Calculated properties

compound  symmetry  method  result  measured
InPtRhMn  F-43m, cubic  DFT-r2SCAN  theoretical density 12.31 g/cm³; mean nearest-neighbor separation 2.737 Å; lattice parameter a 6.320 Å; average of the 8 shortest interatomic distances from the In site 2.737 Å  -
LiF  I4/mmm, tetragonal  r²SCAN+rVV10  theoretical density 2.142 g/cm³; mean nearest-neighbor separation 1.923 Å; lattice parameter a 2.717 Å; mean first-shell distance at the Li site 1.923 Å  LiF (Fm-3m): density 2.635 g/cm³ (298 K)
PbCaBa<sub>2</sub>S<sub>4</sub>  P2/m, monoclinic  DFT-r2SCAN  theoretical density 4.673 g/cm³; mean nearest-neighbor separation 3.010 Å; lattice parameter a 7.487 Å; cell length b 4.338 Å; unit-cell edge length c 7.542 Å; angle between the a and c axes of the conventional cell 109.4 °  -
Ga<sub>2</sub>MgSe<sub>2</sub>Te<sub>2</sub>  C2, monoclinic  DFT-r2SCAN  theoretical density 4.701 g/cm³; mean nearest-neighbor separation 2.513 Å; lattice parameter a 8.369 Å; cell length b 11.22 Å; unit-cell edge length c 5.942 Å; angle between the a and c axes of the conventional cell 133.1 °  -
Au<sub>8</sub>Pt<sub>2</sub>NbTa  C2/m, monoclinic  DFT-r2SCAN  theoretical density 18.16 g/cm³; mean nearest-neighbor separation 2.830 Å; lattice parameter a 8.149 Å; cell length b 7.876 Å; unit-cell edge length c 6.702 Å; angle between the a and c axes of the conventional cell 107.7 °  -
Tl<sub>2</sub>RbCO<sub>3</sub>F  P2<sub>1</sub>/m, monoclinic  DFT-HSE06  theoretical density 5.990 g/cm³; mean nearest-neighbor separation 1.968 Å; lattice parameter a 7.538 Å; cell length b 6.247 Å; unit-cell edge length c 7.660 Å; angle between the a and c axes of the conventional cell 118.2 °  -
GaAlCdSe<sub>3</sub>Te  P1, triclinic  DFT-r2SCAN  theoretical density 4.883 g/cm³; mean nearest-neighbor separation 2.476 Å; lattice parameter a 5.891 Å; cell length b 5.980 Å; unit-cell edge length c 6.849 Å; average nearest-neighbor distance around Ga (CN = 4) 2.477 Å  -
ZnHfZr  I4mm, tetragonal  DFT-r2SCAN  theoretical density 9.287 g/cm³; mean nearest-neighbor separation 2.900 Å; lattice parameter a 3.263 Å; unit-cell edge length c 11.26 Å; average of the 13 shortest interatomic distances from the Hf site 3.121 Å  -
MoZn4  Im-3m  DFT-r2SCAN  theoretical density 5.729 g/cm³; mean nearest-neighbor separation 2.562 Å; lattice parameter a 5.918 Å; average of the 2 shortest interatomic distances from the Zn site 2.562 Å  -
Cd<sub>2</sub>MgBeTe<sub>4</sub>  Cm, monoclinic  DFT-r2SCAN  theoretical density 5.071 g/cm³; mean nearest-neighbor separation 2.641 Å; lattice parameter a 14.79 Å; cell length b 4.431 Å; unit-cell edge length c 7.784 Å; angle between the a and c axes of the conventional cell 99.41 °  -
GaInCu<sub>2</sub>Se<sub>3</sub>S  Cm, monoclinic  DFT-r2SCAN  theoretical density 5.415 g/cm³; mean nearest-neighbor separation 2.366 Å; lattice parameter a 7.946 Å; cell length b 7.993 Å; unit-cell edge length c 6.860 Å; angle between the a and c axes of the conventional cell 125.2 °  -
CsNaSe  P-6m2  DFT-r2SCAN  theoretical density 3.602 g/cm³; mean nearest-neighbor separation 3.163 Å; lattice parameter a 4.885 Å; unit-cell edge length c 5.239 Å; average of the 3 shortest interatomic distances from the Se site 2.820 Å  -